Calculated properties

Cd2MgTe3 (space group Cc), temperature: 300, mass of: Mg, mass: 112.4 by Boltzmann equation in the hybrid HSE06, with Mg's mass set to 112.4 => four-phonon scattering fraction for heat-carrying phonons at 300 K (BTE, HSE06, one element's mass changed) 23.0 %, median mean free path for heat conduction at 300 K from the phonon Boltzmann equation with HSE06 and a modified mass for one element 183.2 nm, lattice thermal conductivity along the a axis at 300 K from the Boltzmann transport equation using HSE06, with the mass of one element altered 5.91 W m⁻¹ K⁻¹, HSE06 phonon thermal conductivity in the b direction at 300 K from Boltzmann transport theory with one element's mass artificially altered 5.69 W m⁻¹ K⁻¹, c-axis κ_L at 300 K (HSE06, phonon BTE, one element's mass modified) 6.07 W m⁻¹ K⁻¹